| formula | space group | system | method | result |
|---|---|---|---|---|
| C4H3AgN2O | P21/c, monoclinic | - | r2SCAN+rVV10 | minimum C–H interatomic distance 1.08 Å; minimum C–O interatomic distance 1.25 Å; minimum C–N interatomic distance 1.33 Å; minimum Ag–N interatomic distance 2.18 Å |
| As1 In1 S4 | I-4, tetragonal | electron transport | r2SCAN + SOC | maximum power factor divided by relaxation time at 300 K 3.7 ×10¹⁰ W/(m K² s); maximum power factor divided by relaxation time at 600 K 9.6 ×10¹⁰ W/(m K² s); maximum power factor divided by relaxation time at 900 K 17 ×10¹⁰ W/(m K² s) |